| compound | symmetry | case | method | result |
|---|---|---|---|---|
| TiZr3 | Pmm2 | - | r2SCAN | density of states within about 0.2 eV of the Fermi energy 0.956 states/eV per atom; ħω_p (directional average) 3.680 eV; ρ × λ (directional average) 15.04 10⁻¹⁶ Ω m² |
| Sn7C | Pmm2 | +1.5% uniaxial strain along [001] | HSE06 | density of states within about 0.2 eV of the Fermi energy 0.095 states/eV per atom; total energy per atom referenced to zero strain 1.266 meV per atom; stress along the uniaxial loading direction (positive for tension) 0.921 GPa |
| Ir5Al4Ge | P4/mmm | -1% uniaxial strain along [110] | v2-sregTM | density of states within about 0.2 eV of the Fermi energy 0.301 states/eV per atom |
| SrAg2Au | R3m | - | HSE06 | density of states within about 0.2 eV of the Fermi energy 0.293 states/eV per atom; mean Fermi speed 8.990 10⁵ m/s |
| Cd2LaZn3 | P6/mmm | on the lattice of Mg2LaZn3 | PBEsol | density of states within about 0.2 eV of the Fermi energy 0.415 states/eV per atom; ħω_p (directional average) 4.012 eV; Drude ħω_p (ab-plane component) 3.676 eV; intraband plasma energy for polarisation parallel to the c axis 4.611 eV; ρ × λ (directional average) 17.73 10⁻¹⁶ Ω m²; product of resistivity and electron mean free path in the ab plane 20.92 10⁻¹⁶ Ω m² |
| PtTe2 | P-3m1 | +1.5% shear strain between [1-100] and [11-20] | r2SCAN+SOC | density of states within about 0.2 eV of the Fermi energy 0.388 states/eV per atom; mean Fermi speed 4.853 10⁵ m/s; total energy per atom referenced to zero strain 0.892 meV per atom; tangential stress 0.730 GPa |
| Mo2RhC | P63/mmc | - | PBEsol | density of states within about 0.2 eV of the Fermi energy 0.725 states/eV per atom; Hill-averaged shear modulus GH 118.7 GPa; modulus of elasticity (Hill average) 311.9 GPa; second-order elastic constant C11 438.3 GPa; second-order elastic constant C12 163.7 GPa; second-order elastic constant C13 212.3 GPa |
| HfTa3Rh4 | Cm | +1.6% biaxial strain in the (001) plane | vdW-DF3-opt2 | density of states within about 0.2 eV of the Fermi energy 0.822 states/eV per atom |
| HfSnS2Te2 | P3m1 | - | LDA | density of states within about 0.2 eV of the Fermi energy 0.548 states/eV per atom |
| LaYAuZn | F-43m | - | LDA | density of states within about 0.2 eV of the Fermi energy 0.887 states/eV per atom; mean Fermi speed 3.838 10⁵ m/s |
| SrCoSi | P4/nmm | - | PBEsol | density of states within about 0.2 eV of the Fermi energy 0.577 states/eV per atom; Hill-averaged shear modulus GH 31.30 GPa; modulus of elasticity (Hill average) 74.90 GPa; second-order elastic constant C11 127.9 GPa; second-order elastic constant C12 29.55 GPa; second-order elastic constant C13 20.65 GPa |
| MoVS2Se2 | P3m1 | at 3 GPa | r2SCAN | density of states within about 0.2 eV of the Fermi energy 0.158 states/eV per atom; spin polarization around the Fermi energy -62.48 %; maximum atom-resolved spin moment 0.990 Bohr magnetons |